When the point defect I(Se) (site 1 of 3) in cadmium mercury selenide CdHg3Se4 (space group Pmn21) (sublattice concentration 1/16) is calculated with vdW-DF2 (remark: doubtful: it includes the strain energy of another functional's geometry), the energy of substitution is -0.43 eV.
We ran TM on the point defect In(Cu) in eta-Cu2OTi4 (sublattice concentration 1/8) (remark: doubtful: it includes the strain energy of another functional's geometry) and found that its energy of substitution is 0.61 eV.
We ran DFT (PBEsol) on the point defect Sr(Y) in rocksalt yttrium nitride (space group Fm-3m) (sublattice concentration 1/27) and found that its energy of substitution is 3.54 eV.
We ran PET-OMat-S (machine-learned potential) on the point defect Ta(Nb) in Hf-Nb-Mo compound HfNb2Mo3 (space group P4/mmm) (sublattice concentration 1/8) and found that its energy of substitution is -0.16 eV.
We ran DFT-LDA on Br substituting for P in chalcopyrite CdGeP2 (space group I-42d) (1 in 16) (remark: doubtful: it includes the strain energy of another functional's geometry) and found that its energy of substitution is 0.45 eV.
When the point defect Al(Ni) in hafnium cobalt nickel silicide HfCoNiSi3 (space group R3m) (sublattice concentration 1/4) is calculated with AM05 (remark: doubtful: it includes the strain energy of another functional's geometry), the energy of substitution is 0.85 eV.
We ran DFT (PBEsol) on the point defect N(O) (next to 2 Ir and 1 W) in iridium tungsten oxide IrWO5 (space group Amm2) (sublattice concentration 1/20) (remark: doubtful) and found that its energy of substitution is 2.39 eV.
We ran PET-OMat-S+D3(BJ) (machine-learned potential) on the point defect Hf(La) in barium lanthanum ruthenium oxide Ba2LaRuO6 (space group P-1) (sublattice concentration 1/4) (remark: not the ground state) and found that its energy of substitution is -1.38 eV.
We ran r2SCAN meta-GGA on the point defect Pd(Ir) in Y-Ir-Rh compound Y2IrRh (space group Fm-3m) (sublattice concentration 1/8) and found that its energy of substitution is 0.01 eV.
When the point defect Na(Ca) in strontium calcium oxide Sr4CaO5 (space group I4/m) (sublattice concentration 1/4) is calculated with DFT (PBEsol), the energy of substitution is 4.34 eV.
We ran rev-vdW-DF2 on Pb substituting for Al (site 9 of 9) in PtAgCuAl9 (space group P4mm) (1 in 36) (remark: doubtful: it includes the strain energy of another functional's geometry) and found that its energy of substitution is 1.63 eV.
When the point defect Rh(Co) in Sc-Co-Ga compound Sc2CoGa (space group P4/mmm) (sublattice concentration 1/8) is calculated with r2SCAN meta-GGA, the energy of substitution is -1.32 eV.
We ran DFT (PBEsol) on the point defect Pt(Au) (next to 9 Au, 1 La and 4 Zn) in La-Au-Zn compound LaAu7Zn5 (space group C2) (sublattice concentration 1/14) and found that its energy of substitution is -0.22 eV.
We ran PET-MAD-S 1.6 (machine-learned potential) on the point defect Pb(Sn) in Sb2SnTe4 (space group R-3m) (sublattice concentration 1/4) (remark: doubtful: it includes the strain energy of another functional's geometry) and found that its energy of substitution is -0.41 eV.
We ran r²SCAN+SOC on the point defect Ti(Sc) in Mg-La-Sc-Pd compound MgLaSc2Pd4 (space group R-3m) (sublattice concentration 1/8) (remark: doubtful: it includes the strain energy of another functional's geometry) and found that its energy of substitution is 0.89 eV.
When S substituting for P (7-fold site) in Sc2Ru12P7 (space group P-6) (1 in 14) is calculated with BLYP (remark: doubtful: it includes the strain energy of another functional's geometry), the energy of substitution is 0.80 eV.
When the point defect Pb(Bi) in La-Rh-Bi compound La5Rh2Bi (space group Fmmm) (sublattice concentration 1/4) is calculated with r²SCAN+rVV10, the energy of substitution is 0.59 eV.
When Re substituting for Si in ThSi2-type YSi2 (space group I41/amd) (1 in 20) is calculated with SCAN+rVV10 (remark: doubtful: it includes the strain energy of another functional's geometry), the energy of substitution is -0.35 eV.
We ran r2SCAN meta-GGA on the point defect B(Ga) in gallium phosphide (sublattice concentration 1/27) and found that its energy of substitution is 1.39 eV.
We ran HSE06 hybrid DFT on Sb substituting for Mg in Li2CaMgCl6 (space group R3) (1 in 4) (remark: doubtful: it includes the strain energy of another functional's geometry) and found that its energy of substitution is 5.34 eV.
We ran r²SCAN+D3(BJ) on the point defect Br(Se) in Hf2S4Se2Ti (space group P-3m1) (sublattice concentration 1/8) and found that its energy of substitution is -0.18 eV.
When Hg substituting for Al in W6IrAl (space group Pm-3) (1 in 4) is calculated with DFT-LDA (remark: doubtful: it includes the strain energy of another functional's geometry), the energy of substitution is 2.48 eV.
When the point defect Pt(Sn) in cubic niobium-tin (sublattice concentration 1/8) is calculated with BEEF-vdW (remark: doubtful: it includes the strain energy of another functional's geometry), the energy of substitution is -0.75 eV.
When Sb substituting for Pt (site 1 of 2) in TiPt3Te8 (space group P-3m1) (1 in 12) is calculated with rVV10, the energy of substitution is 1.30 eV.